Calculated properties

When a substitutional strontium impurity at the gallium site in wurtzite GaN (P63mc, #186) (charge +1, spin 1, about Cs symmetry, nucleus: Ga with 4 N at 1.91 to 1.96 Å, 1.96 Å from the atom with the most spin, mean of 2 alike) is calculated with DFT-HSE06 (remark: the isotropic part lacks core polarization), the principal ⁶⁹Ga hyperfine value (smallest in size) is -43.3 MHz, the principal ⁶⁹Ga hyperfine value (middle in size) is -44.4 MHz and the principal ⁶⁹Ga hyperfine value (largest in size) is -45.8 MHz.